Computed values

LAK ΔSCF on r2SCAN geometries run on amorphous gallium-zinc oxide (2:1 Ga:Zn), O atom (neighbours Ga at 1.84 Å (which has 4 O), Ga at 1.84 Å (4 O), Ga at 1.87 Å (4 O); 3.92 Å from the defect) at an O vacancy holding one H (charge +1; as H on metal; the missing O was bonded to 2 Ga and 1 Zn; nearest metals Ga at 1.8 Å, Zn at 2.1 Å, Ga at 2.7 Å, Ga at 3.6 Å and Ga at 3.6 Å) (remark: not checked against measurements; a learned potential made the glass; without the cell's charged background, about 0.2 eV higher per unit of positive charge) finished: O 1s core-level binding energy shift relative to the O average in the defect-free film = 0.82 eV
PBEsol ΔSCF on r2SCAN+rVV10 geometries run on hydroxylated monoclinic HfO2(001) surface (7.6 bridging OH/nm²), O atom (in C7H12HfNO; bonded to H and Hf, and to Hf of the surface) of the adsorbed product of the step O-Hf(C5H5)(NMe2)2* + H2O → O-Hf(C5H5)(NMe2)(OH)* + HNMe2 (earlier: HfCp(NMe2)3 binds at O-H and loses NMe2 as HNMe2), coverage 0.95 × 10¹⁴ cm⁻² (remark: not checked against measurements; the product may have lower forms) finished: E_B(O 1s) − E_B(O 1s of O bonded to 2 H in gas-phase H2O) = -3.08 eV
HSE06 ΔSCF run on HfO2/Si(001) interface, O atom (bonded to 3 Hf at 2.02 to 2.07 Å; 3.2 Å from the defect's centre; 3.6 Å into the amorphous HfO2 from the interface) at a Si dangling bond (backed by two Si and one O) with added NH2 (charge 0; 0.4 Å into the amorphous HfO2 from the interface) in a stack (remark: atoms' shifts narrowly missed their lab check; one small model of the interface) finished: core-level shift (CLS) of O 1s from its mean binding energy inside the pristine (defect-free) amorphous HfO2 = -0.46 eV
HSE06 ΔSCF on r2SCAN geometries run on hexagonal lanthana, (Si_La–Hf_La) defect complex, charge +2, atom: O with 1 Si at 1.68 Å, 1 Hf at 2.17 Å and 2 La at 2.55 Å, 1.7 Å from the defect (remark: such values missed their lab check) finished: oxygen 1s core-electron binding energy minus its value at the same site in the defect-free lattice = 1.73 eV, O 1s core-level binding energy shift relative to the average over O sites in the perfect crystal = 1.86 eV
r2SCAN ΔSCF run on amorphous indium-gallium oxide (1:2 In:Ga), O atom (neighbours Ga at 1.84 Å (which has 4 O), In at 2.02 Å (4 O), In at 2.25 Å (4 O); 3.62 Å from the defect) at an O vacancy holding one H (charge -1; as H on metal; the missing O was bonded to 1 In and 2 Ga; nearest metals Ga at 1.6 Å, In at 1.7 Å, Ga at 2.1 Å, Ga at 3.2 Å and Ga at 3.8 Å) (remark: not checked against measurements; a learned potential made the glass; metals trap two of the electrons, and in HSE06 such forms are almost never as stable as charge +1; without the cell's charged background, about 0.2 eV higher per unit of positive charge) finished: O 1s core-level binding energy shift relative to the O average in the defect-free film = -0.18 eV
PBEsol ΔSCF on HSE06 geometries run on a-HfO2-coated a-InGaZnO4, O atom (bonded to 3 Hf at 1.97 to 2.26 Å; 5.7 Å into the amorphous HfO2 from the interface) in a stack (remark: atoms' shifts narrowly missed their lab check; one small model of the interface) finished: O 1s BE shift (reference: mean peak position inside the amorphous HfO2 film) = -0.31 eV, O 1s XPS shift (initial-state part, referenced to the average peak position inside the amorphous HfO2 film) = -0.20 eV, final-state screening component of the O 1s XPS shift from the mean line in the bulk-like region of the amorphous HfO2 = -0.11 eV
r2SCAN ΔSCF on HSE06 geometries run on SiO2/Si(110) interface, O atom (bonded to 2 Si at 1.62 to 1.68 Å with an angle of 140°; 2.7 Å from the defect's centre; 0.3 Å into the Si from the interface) at a Si vacancy (charge -2; 2.9 Å into the Si from the interface) in a stack (remark: atoms' shifts narrowly missed their lab check; one small model of the interface) finished: E_B(O 1s, with defect) − E_B(O 1s, same atom without defect) = -0.66 eV
PBEsol ΔSCF on HSE06 geometries run on a-HfO2-coated a-In3GaZn2O8, O atom (bonded to 3 Hf at 2.12 to 2.34 Å; 3.5 Å from the defect's centre; 2.1 Å into the amorphous HfO2 from the interface) at an O vacancy (charge +2; 4.4 Å into the amorphous HfO2 from the interface) in a stack (remark: atoms' shifts narrowly missed their lab check; one small model of the interface; includes a wider rearrangement of the stack; atoms move off their sites; the defect has rebonded away from its first site) finished: core-level shift (CLS) of O 1s from its mean binding energy inside the pristine (defect-free) amorphous HfO2 = 0.26 eV, initial-state contribution to the O 1s core-level shift relative to the mean line position inside defect-free amorphous HfO2 = 0.51 eV, screening contribution to the O 1s binding-energy shift with respect to the average inside the a-HfO2 without the defect = -0.25 eV